DFT results

HSE06 gives a (10-1)-oriented surface of CASN (CaAlSiN3) [P2_1] (outermost layer N, subsurface Si, from the bulk band edges) an ionization energy of 4.7 eV.